DFT results

Q: What does LDA give for rock salt Al0.67Sc0.33N with C on 2.08% of the anion sites and O on 2.08% of the anion sites (stress-free, Al32Sc16CN46O SQS supercell, one configuration) (remark: not checked against measurements)?
A: The lattice constant a is 4.180 Å.

Q: What does r²SCAN+rVV10 give for the 8-formula-unit KTaO3 perovskite supercell with 4 Na substituted for K (orthorhombic Pmm2, single special quasirandom structure, stress-free, pseudocubic axes a ≤ b ≤ c) (remark: not checked against measurements; functionals give different space groups)?
A: The a is 3.947 Å, the b lattice parameter is 3.948 Å, the length of lattice vector c is 3.952 Å, the V/Z is 61.57 Å3 and the average inter-octahedral bond angle at the shared anions is 170.0 °.

Q: What does GGA-PBEsol give for rock-salt AlN co-doped with 4.17 at.% B and 4.17 at.% Lu (cation basis) (stress-free, Al44B2Lu2N48 SQS supercell, one configuration) (remark: not checked against measurements)?
A: The lattice constant a is 4.090 Å.

Q: What does LDA give for Be-Ge co-doped wurtzite GaN with 16.7% Be and 16.7% Ge on the cation sites (stress-free, Ga32Be8Ge8N48 SQS supercell, one configuration) (remark: not checked against measurements)?
A: The lattice constant a is 3.089 Å and the unit-cell dimension along the c axis is 5.035 Å.

Q: What does GGA-PBEsol give for a periodic (001) heterostructure of alternating B1-phase MgO and ZnO layers (alternating 3 and 1 cation layers, zero stress, space group P4/mmm, pseudocubic axes with a ≤ b) (remark: not checked against measurements)?
A: The a is 4.228 Å, the b lattice parameter is 4.228 Å, the length of lattice vector c is 4.222 Å and the V/Z is 18.87 Å3.

Q: What does r²SCAN give for AlN:Y (8.33 cat%), layered hexagonal structure with the layers fixed flat (pinned to the wurtzite polymorph's (0001) surface mesh, biaxial in-plane strain of -2%, cation disorder from a single Al44Y4N48 SQS) (remark: not checked against measurements)?
A: The lattice constant a is 3.107 Å and the unit-cell dimension along the c axis is 4.705 Å.

Q: What does HSE give for Pca2₁ ZrO2 with 6.25% Sc on cation sites and 3.12% Cl on anion sites (stress-free, Zr30Sc2O62Cl2 SQS supercell, one configuration) (remark: not checked against measurements)?
A: The lattice constant a is 5.296 Å, the unit-cell parameter b is 5.084 Å and the unit-cell dimension along the c axis is 5.111 Å.

Task: estimate the GGA-PBEsol result for SrZrO3 in the perovskite structure with 1 In and 1 F substituting for Zr and O, respectively, per 8 f.u. (most stable configuration found, fully relaxed, P1 symmetry, pseudocubic a ≤ b ≤ c) (remark: not checked against measurements).
Answer: a 4.093 Å, b lattice parameter 4.093 Å, length of lattice vector c 4.104 Å, V/Z 68.74 Å3, average inter-octahedral bond angle at the shared anions 154.3 ° and largest departure of a unit-cell angle from 90° 0.6 °

Task: estimate the GGA-PBEsol result for GaN in the flat-layer P6_3/mmc-type hexagonal structure (planarity imposed), with Li on 4.17% and Si on 8.33% of cation sites (stress-free, Ga42Si4Li2N48 SQS supercell, one configuration) (remark: not checked against measurements).
Answer: lattice constant a 3.294 Å and unit-cell dimension along the c axis 4.652 Å

Q: What does r²SCAN give for AlN in the flat-layer P6_3/mmc-type hexagonal structure (planarity imposed), with Ga on 8.33% and Y on 8.33% of cation sites (stress-free, Al40Ga4Y4N48 SQS supercell, one configuration) (remark: not checked against measurements)?
A: The lattice constant a is 3.359 Å and the unit-cell dimension along the c axis is 4.278 Å.

Q: What does GGA-PBEsol give for rock salt ZnO with Li on 4.17% of the cation sites and Y on 4.17% of the cation sites (stress-free, one quasi-random Zn44Li2Y2O48 cell) (remark: not checked against measurements)?
A: The lattice constant a is 4.288 Å.

Task: estimate the r²SCAN+rVV10 result for GaN in the flat-layer P6_3/mmc-type hexagonal structure (planarity imposed), with Li on 8.33% and Si on 16.7% of cation sites (stress-free, Ga36Si8Li4N48 SQS supercell, one configuration) (remark: not checked against measurements).
Answer: lattice constant a 3.274 Å and unit-cell dimension along the c axis 4.563 Å

Task: estimate the r²SCAN result for zinc blende ZnO with Mn on 33.3% of the cation sites (stress-free, one quasi-random Zn32Mn16O48 cell) (remark: not checked against measurements; an electronic state is unsure).
Answer: lattice constant a 4.614 Å

Q: What does r²SCAN give for ferroelectric orthorhombic HfO2 (space group Pca21) with 1.56% of the anion sites occupied by Se (Hf32O63Se supercell, zero stress) (remark: not checked against measurements)?
A: The lattice constant a is 5.269 Å, the unit-cell parameter b is 5.056 Å and the unit-cell dimension along the c axis is 5.072 Å.

Task: estimate the GGA-PBEsol result for perovskite BaTiO3 with 2 substitutional N_O and 1 V_O in 8 formula units (most stable configuration found, fully relaxed, P1 symmetry, pseudocubic a ≤ b ≤ c) (remark: not checked against measurements).
Answer: a 3.957 Å, b lattice parameter 4.009 Å, length of lattice vector c 4.039 Å, V/Z 64.08 Å3, average inter-octahedral bond angle at the shared anions 171.0 ° and largest departure of a unit-cell angle from 90° 0.2 °

Q: What does LDA give for zinc-blende-type AlN alloyed with Sr and Zr at cation fractions of 12.5% and 12.5%, respectively (stress-free, Al36Sr6Zr6N48 SQS supercell, one configuration) (remark: not checked against measurements)?
A: The lattice constant a is 4.547 Å.

Task: estimate the r²SCAN+rVV10 result for rock salt GaN with Mg on 4.17% of the cation sites and Sn on 4.17% of the cation sites (stress-free, one quasi-random Ga44Mg2Sn2N48 cell) (remark: not checked against measurements).
Answer: lattice constant a 4.232 Å

Task: estimate the r²SCAN result for zinc blende GaN with Li on 12.5% of the cation sites and P on 12.5% of the cation sites (stress-free, one quasi-random Ga36Li6P6N48 cell) (remark: not checked against measurements).
Answer: lattice constant a 4.444 Å

Q: What does r²SCAN give for zinc blende GaN with Zn on 37.5% of the cation sites and W on 12.5% of the cation sites (stress-free, one quasi-random Ga24Zn18W6N48 cell) (remark: not checked against measurements)?
A: The lattice constant a is 4.578 Å.

Q: What does GGA-PBEsol give for a periodic (111) heterostructure of alternating B1-phase MgO and BeO layers (alternating 4 and 2 cation layers, zero stress, space group P21/m, pseudocubic axes with a ≤ b ≤ c) (remark: not checked against measurements)?
A: The a is 3.995 Å, the b lattice parameter is 3.995 Å, the length of lattice vector c is 4.445 Å, the V/Z is 17.72 Å3 and the largest departure of a unit-cell angle from 90° is 2.3 °.

Q: What does r²SCAN+rVV10 give for BaTiO3 in the perovskite structure with 2 Sr and 2 Zr substituting for Ba and Ti, respectively, per 8 f.u. (unstressed Cm phase, single quasi-random configuration, pseudocubic frame with a ≤ b ≤ c) (remark: not checked against measurements)?
A: The a is 4.015 Å, the b lattice parameter is 4.015 Å, the length of lattice vector c is 4.094 Å, the V/Z is 65.98 Å3, the average inter-octahedral bond angle at the shared anions is 172.7 ° and the largest departure of a unit-cell angle from 90° is 0.2 °.

Q: What does LDA give for layered hexagonal (held flat) GaN with Ca on 16.7% of the cation sites and Zr on 16.7% of the cation sites (clamped to the wurtzite phase's (0001) plane at +2% biaxial strain, one quasi-random Ga32Ca8Zr8N48 cell) (remark: not checked against measurements)?
A: The lattice constant a is 3.392 Å and the unit-cell dimension along the c axis is 4.773 Å.

Task: estimate the r²SCAN result for AlN in the flat-layer P6_3/mmc-type hexagonal structure (planarity imposed), with Mg on 6.25% and W on 2.08% of cation sites (stress-free, Al44Mg3WN48 SQS supercell, one configuration) (remark: not checked against measurements).
Answer: lattice constant a 3.314 Å and unit-cell dimension along the c axis 4.163 Å

Q: What does r²SCAN+rVV10 give for B1-phase AlN with Fe occupying 8.33% of cation sites (stress-free, Al44Fe4N48 SQS supercell, one configuration) (remark: not checked against measurements; an electronic state is unsure)?
A: The lattice constant a is 4.056 Å.

Q: What does GGA-PBEsol give for rock-salt GaN co-doped with 16.7 at.% Zn and 16.7 at.% Sn (cation basis) (stress-free, Ga32Zn8Sn8N48 SQS supercell, one configuration) (remark: not checked against measurements)?
A: The lattice constant a is 4.325 Å.

Task: estimate the GGA-PBEsol result for rock-salt Al0.67Sc0.33N co-doped with 4.17 at.% Zn and 4.17 at.% Hf (cation basis) (stress-free, Al28Sc16Hf2Zn2N48 SQS supercell, one configuration) (remark: not checked against measurements).
Answer: lattice constant a 4.246 Å

Task: estimate the GGA-PBEsol result for layered hexagonal (held flat) AlN with In on 16.7% of the cation sites and La on 16.7% of the cation sites (stress-free, one quasi-random Al32In8La8N48 cell) (remark: not checked against measurements).
Answer: lattice constant a 3.522 Å and unit-cell dimension along the c axis 4.612 Å

Q: What does LDA give for Al0.67Sc0.33N in the zinc blende structure with As on 4.17% of anion sites (stress-free, Al32Sc16N46As2 SQS supercell, one configuration) (remark: not checked against measurements)?
A: The lattice constant a is 4.543 Å.

Q: What does GGA-PBEsol give for Ruddlesden-Popper Sr4Ti3O10 with 1 Sr replaced by K and 1 Ti replaced by Ta per 2 formula units (lowest-energy ordering found, stress-free, space group C2, RP reference cell with a ≤ b) (remark: not checked against measurements)?
A: The a is 3.885 Å, the b lattice parameter is 3.886 Å, the length of lattice vector c is 28.496 Å, the V/Z is 215.13 Å3 and the average inter-octahedral bond angle at the shared anions is 170.4 °.

Q: What does r²SCAN+rVV10 give for Al0.75Sc0.25N in the flat-layer P6_3/mmc-type hexagonal structure (planarity imposed), with Mg on 4.17% and Si on 4.17% of cation sites (stress-free, Al32Sc12Si2Mg2N48 SQS supercell, one configuration) (remark: not checked against measurements)?
A: The lattice constant a is 3.398 Å and the unit-cell dimension along the c axis is 4.245 Å.

Q: What does r²SCAN+rVV10 give for rutile TiO2 with 4 Ti replaced by Sb, plus 1 Ti vacancy, per 16 formula units (lowest-energy configuration found, zero stress, space group C2/m, axes of the ideal rutile cell with a ≤ b) (remark: not checked against measurements; the rutile cell can't hold a distortion that may lower it)?
A: The a is 4.623 Å, the b lattice parameter is 4.627 Å, the length of lattice vector c is 2.990 Å, the V/Z is 31.97 Å3 and the largest departure of a unit-cell angle from 90° is 0.7 °.

Task: estimate the GGA-PBEsol result for layered hexagonal (held flat) Zn0.67Mg0.33O with Ca on 4.17% of the cation sites (stress-free, one quasi-random Zn30Mg16Ca2O48 cell) (remark: not checked against measurements).
Answer: lattice constant a 3.466 Å and unit-cell dimension along the c axis 4.376 Å